With r2SCAN, we obtain for YbSi3 (I4/mmm) a C11 of 166 GPa, a C12 of 32.9 GPa, a C13 of 37.2 GPa, a C33 of 139 GPa, a C44 of 67.5 GPa and a C66 of 55.2 GPa.

Calculations on NiIrS₄ (No. 14) with r2SCAN yield a C11 of 308 GPa, a C12 of 52.0 GPa, a C13 of 50.1 GPa, a C22 of 249 GPa, a C23 of 64.1 GPa and a C33 of 221 GPa.